orthorhombic Zn3MgO4 [Pmn21]
functional: r2SCAN
frequency of the most intense Raman mode: 93 1/cm
area percentage of the strongest Raman peak: 12
Raman efficiency (strongest line): 5.6 ×10⁻⁹ per cm per sr
Raman scattering efficiency dS/dΩ summed over all modes: 45 ×10⁻⁹ per cm per sr
mean optical dielectric constant: 3.78

orthorhombic PtGeS [Pca21]
functional: r2SCAN
frequency of the most intense Raman mode: 231 1/cm
area percentage of the strongest Raman peak: 9
Raman efficiency (strongest line): 800 ×10⁻⁹ per cm per sr
Raman scattering efficiency dS/dΩ summed over all modes: 8500 ×10⁻⁹ per cm per sr
mean optical dielectric constant: 15.80

omega-Hf
functional: r2SCAN
frequency of the most intense Raman mode: 117 1/cm

Al2BiSb [I-42d]
functional: r2SCAN+rVV10 and r2SCAN
frequency of the most intense Raman mode: 306 1/cm
area percentage of the strongest Raman peak: 38
Raman efficiency (strongest line): 4000 ×10⁻⁹ per cm per sr
Raman scattering efficiency dS/dΩ summed over all modes: 10000 ×10⁻⁹ per cm per sr
mean optical dielectric constant: 12.01

tetragonal Al3AgAs2Te2 [P-4m2]
functional: r2SCAN+rVV10 and r2SCAN
frequency of the most intense Raman mode: 105 1/cm
area percentage of the strongest Raman peak: 35
Raman efficiency (strongest line): 1000 ×10⁻⁹ per cm per sr
Raman scattering efficiency dS/dΩ summed over all modes: 2900 ×10⁻⁹ per cm per sr
mean optical dielectric constant: 8.00

CuInAl4S8 [R3m]
functional: r2SCAN
frequency of the most intense Raman mode: 424 1/cm
area percentage of the strongest Raman peak: 23
Raman efficiency (strongest line): 360 ×10⁻⁹ per cm per sr
Raman scattering efficiency dS/dΩ summed over all modes: 1500 ×10⁻⁹ per cm per sr
mean optical dielectric constant: 6.36

Hf2(CN2)N2 [P-3m1]
functional: r2SCAN
frequency of the most intense Raman mode: 191 1/cm
area percentage of the strongest Raman peak: 38
Raman efficiency (strongest line): 1000 ×10⁻⁹ per cm per sr
Raman scattering efficiency dS/dΩ summed over all modes: 2700 ×10⁻⁹ per cm per sr
mean optical dielectric constant: 5.95

PdAl2 [Fm-3m]
functional: r2SCAN
frequency of the most intense Raman mode: 279 1/cm

cubic HfOS [P213]
functional: r2SCAN
frequency of the most intense Raman mode: 319 1/cm
area percentage of the strongest Raman peak: 25
Raman efficiency (strongest line): 310 ×10⁻⁹ per cm per sr
Raman scattering efficiency dS/dΩ summed over all modes: 1200 ×10⁻⁹ per cm per sr
mean optical dielectric constant: 6.52

hexagonal Ca7H12Cl2 [P-6]
functional: r2SCAN
frequency of the most intense Raman mode: 746 1/cm
area percentage of the strongest Raman peak: 17
Raman efficiency (strongest line): 34 ×10⁻⁹ per cm per sr
Raman scattering efficiency dS/dΩ summed over all modes: 200 ×10⁻⁹ per cm per sr
mean optical dielectric constant: 3.93

rhombohedral TlIO3 [R3m]
functional: r2SCAN
frequency of the most intense Raman mode: 747 1/cm
area percentage of the strongest Raman peak: 49
Raman efficiency (strongest line): 1300 ×10⁻⁹ per cm per sr
Raman scattering efficiency dS/dΩ summed over all modes: 2700 ×10⁻⁹ per cm per sr
mean optical dielectric constant: 4.28

oxide argyrodite Li6O5PBr
functional: r2SCAN
frequency of the most intense Raman mode: 932 1/cm
area percentage of the strongest Raman peak: 54
Raman efficiency (strongest line): 35 ×10⁻⁹ per cm per sr
Raman scattering efficiency dS/dΩ summed over all modes: 66 ×10⁻⁹ per cm per sr
mean optical dielectric constant: 2.73

tetragonal ZrBa2Se2S2 [I4/mmm]
functional: r2SCAN+rVV10 and r2SCAN
frequency of the most intense Raman mode: 189 1/cm
area percentage of the strongest Raman peak: 90
Raman efficiency (strongest line): 1300 ×10⁻⁹ per cm per sr
Raman scattering efficiency dS/dΩ summed over all modes: 1400 ×10⁻⁹ per cm per sr
mean optical dielectric constant: 6.99

monoclinic ScP3O9 [Cc]
functional: r2SCAN
frequency of the most intense Raman mode: 1224 1/cm
area percentage of the strongest Raman peak: 12
Raman efficiency (strongest line): 28 ×10⁻⁹ per cm per sr
Raman scattering efficiency dS/dΩ summed over all modes: 230 ×10⁻⁹ per cm per sr
mean optical dielectric constant: 2.62

10H-SiC [P3m1]
functional: r2SCAN
frequency of the most intense Raman mode: 788 1/cm
area percentage of the strongest Raman peak: 34
Raman efficiency (strongest line): 52 ×10⁻⁹ per cm per sr
Raman scattering efficiency dS/dΩ summed over all modes: 150 ×10⁻⁹ per cm per sr
mean optical dielectric constant: 6.61
experiment: SiC (α): electronic permittivity 6.7 (from n squared)

orthorhombic NaNH2
functional: r2SCAN
remark: In frozen waves, with the same functional and other k-points, the mode nearest to the one at 20 cm⁻¹ lies at 4, so that frequency is doubtful
frequency of the most intense Raman mode: 443 1/cm
area percentage of the strongest Raman peak: 26
Raman efficiency (strongest line): 280 ×10⁻⁹ per cm per sr
Raman scattering efficiency dS/dΩ summed over all modes: 1100 ×10⁻⁹ per cm per sr
mean optical dielectric constant: 2.40